Task: estimate the HSE result for B-site O (9-fold site) in Ta$_{3}$B$_{4}$ in Immm (1 in 20) (remark: doubtful: it includes the strain energy of another functional's geometry).
Answer: substitutional energy 0.2 eV